First-principles data

harmonic transition-state theory on optB88-vdW//rev-vdW-DF2 gives the reaction C2H5* → C2H4* + H* on Mo(321) (remark: the same calculation in rev-vdW-DF2 missed its lab check on barriers) a log10 of the forward rate constant in s⁻¹ (200 °C) of 11.6, a log10 of the forward rate constant in s⁻¹ (300 °C) of 11.8, a log10 of the forward rate constant in s⁻¹ (400 °C) of 12.0 and a log10 of the backward rate constant in s⁻¹ (300 °C, per site at unit coverages) of 8.9.